1. ordered Si0.5Ge1.5N2O in P1: HSE06 hybrid DFT (remark: doubtful: it includes the strain energy of another functional's geometry) excess enthalpy over a mechanical mixture of Cmc21 Si2N2O and Cmc21 Ge2N2O 1.803 meV/atom
2. SiGeN2O in P21: B3LYP+D3(BJ) (remark: doubtful: it includes the strain energy of another functional's geometry) excess enthalpy over a mechanical mixture of Cmc21 Si2N2O and Cmc21 Ge2N2O 2.632 meV/atom